Calculations on P42/mnm SnO2(100) with a P212121 Ag2SiO3(010) overlayer with r²SCAN+rVV10 with HSE06 band edges yield a ΔEv (Ag2SiO3 relative to SnO2) of 1.83 eV and a ΔEc (Ag2SiO3 relative to SnO2) of 0.993 eV.

Calculations on a bilayer with In2Se3-oct on top of MoO3 with HSE06 with r²SCAN's spin-orbit shift (remark: unreliable, as it has next to no gap) yield a calculated energy gap of MoO3 of 3.04 eV and a calculated energy gap of In2Se3-oct of 1.50 eV.

With r²SCAN+rVV10, we obtain for a film of Fm-3m Pt(111) on Cmc21 WP2(111) a work of separation W_sep of 3.63 J m⁻², a shortest interfacial contact distance of 2.20 angstrom and a Φ(Pt) − Φ(WP2) of 1.20 eV.

With r²SCAN+rVV10, we obtain for a film of I41/amd Sn(110) on Im-3m Fe(110) a work of separation W_sep of 2.58 J m⁻², a shortest interfacial contact distance of 2.58 angstrom and a Φ(Sn) − Φ(Fe) of -0.503 eV.

With r²SCAN+rVV10, we obtain for a film of I4/mmm NbPd3(101) on P-3m1 CaMg2As2(0001) (remark: this method failed a lab check: work of separation) a work of separation W_sep of 2.16 J m⁻².

Calculations on Fm-3m KCl(100) with a F-43m ScPtSb(100) overlayer with r²SCAN+rVV10 with HSE06 band edges yield a ΔEv (ScPtSb relative to KCl) of 5.41 eV and a ΔEc (ScPtSb relative to KCl) of -0.402 eV.

Calculations on a film of P21/m ZrTe3(001) on Im-3m W(110) with r²SCAN+rVV10 yield a work of separation W_sep of 1.77 J m⁻², a shortest interfacial contact distance of 2.77 angstrom and a Φ(ZrTe3) − Φ(W) of 0.0117 eV.

With r²SCAN+rVV10 with HSE06 band edges, we obtain for Fm-3m Al(110) on Fm-3m CsF(110), fit 4 (remark: this method failed a lab check: a barrier's change between two metals on one substrate) an electron barrier height of 1.21 eV and a hole barrier height of 6.14 eV.

Calculations on a (10-1) slab of MnNi3Ge2 (P21/m) with r2SCAN yield a work function of 4.58 eV.

With r²SCAN+rVV10, we obtain for a film of Fm-3m Ag(111) on Pnma BaSi2O5(100) a shortest interfacial contact distance of 2.97 angstrom and an interface dipole barrier of 1.27 eV.

Calculations on the amorphous Al0.8Zn0.2O1.4/GaN heterojunction with r²SCAN with hybrid band edges (remark: a learned potential made the glass; this method failed a lab check: barrier for electrons) yield a CBO (barrier for electrons) of 1.96 eV.

Calculations on SrF2(111) with a Pb(111) overlayer with r²SCAN+rVV10 yield an interfacial spacing d of 3.05 angstrom.